First-principles data

r2SCAN+U run on Fe4Ba3O9 (space group Im-3, #204) finished: rigidity modulus = 32 GPa, modulus of elasticity = 87 GPa
r²SCAN run on Ba2LaTi3H3O6 (space group P4/mmm) finished: rigidity modulus = 73 GPa, modulus of elasticity = 185 GPa
r2SCAN+U run on CuFeO2 (cuprous ferrite) (space group P41212, #92) finished: rigidity modulus = 18 GPa, modulus of elasticity = 51 GPa
r²SCAN run on Ti2LiNaH2F12 (space group C2/c, #15) finished: rigidity modulus = 19 GPa, modulus of elasticity = 46 GPa
r²SCAN run on HfGd2O5 (space group Cmcm, #63) finished: rigidity modulus = 45 GPa, modulus of elasticity = 122 GPa
r²SCAN run on Pt2IrFeMnLi (space group P4/mmm, #123) finished: rigidity modulus = 81 GPa, modulus of elasticity = 203 GPa
r²SCAN run on ordered Ta0.5Nb0.5Os4 (space group P4/m, #83) finished: rigidity modulus = 172 GPa, modulus of elasticity = 442 GPa
r²SCAN run on MnMgCsSb2 (space group P42/mmc, #131) finished: rigidity modulus = 13 GPa, modulus of elasticity = 32 GPa
r2SCAN+U run on GaFe3O6 (space group Pna21, #33) finished: rigidity modulus = 75 GPa, modulus of elasticity = 199 GPa
r²SCAN run on Ag3BiFe4O12 (space group Im-3) finished: rigidity modulus = 88 GPa, modulus of elasticity = 230 GPa
r²SCAN run on VMn (space group Pm-3m) finished: rigidity modulus = 83 GPa, modulus of elasticity = 190 GPa
PBEsol run on Ru3MnTc3B3 (space group P63mc, #186) finished: rigidity modulus = 117 GPa, modulus of elasticity = 311 GPa
r²SCAN run on V2NdBaO6 (space group P4/mmm, #123) finished: rigidity modulus = 106 GPa, modulus of elasticity = 268 GPa
r2SCAN+U run on Mn4SiO10 (space group P-421m, #113) finished: rigidity modulus = 141 GPa, modulus of elasticity = 357 GPa
r²SCAN run on ZnMn2MgGe2 (space group P4mm, #99) finished: rigidity modulus = 36 GPa, modulus of elasticity = 93 GPa
r²SCAN run on MoMnGe (space group Pnma) finished: rigidity modulus = 75 GPa, modulus of elasticity = 194 GPa